Simulation summary

LaZrPd₂ in P4/mmm; r²SCAN; Bader volume averaged over La sites 23.1 Å^3; Bader volume averaged over Zr sites 14.0 Å^3; Bader volume averaged over Pd sites 24.5 Å^3
Y₂NiIr₃Si₄ in P-4m2; r²SCAN; Bader volume averaged over Y sites 14.3 Å^3; Bader volume averaged over Ni sites 13.8 Å^3; Bader volume averaged over Ir sites 25.0 Å^3; Bader volume averaged over Si sites 11.3 Å^3
WF₆ (tungsten hexafluoride) in Pnma; r2SCAN+rVV10; Bader volume averaged over W sites 8.1 Å^3; Bader volume averaged over F sites 14.4 Å^3
Hf₂Ru₅B₄ in Pbam; r²SCAN; Bader volume averaged over Hf sites 11.9 Å^3; Bader volume averaged over Ru sites 14.9 Å^3; Bader volume averaged over B sites 7.9 Å^3
PtS2 in R-3m; r2SCAN+rVV10; Bader volume averaged over Pt sites 15.8 Å^3; Bader volume averaged over S sites 21.9 Å^3
ErS₂ in P4/nmm; r²SCAN; Bader volume averaged over Er sites 13.9 Å^3; Bader volume averaged over S sites 21.7 Å^3
Na₂CaEuF₈ in I-4m2; r²SCAN; Bader volume averaged over Na sites 8.0 Å^3; Bader volume averaged over Ca sites 11.3 Å^3; Bader volume averaged over Eu sites 13.3 Å^3; Bader volume averaged over F sites 14.7 Å^3
TiPd₃Au₄ in Immm; r²SCAN; Bader volume averaged over Ti sites 9.6 Å^3; Bader volume averaged over Pd sites 16.0 Å^3; Bader volume averaged over Au sites 18.0 Å^3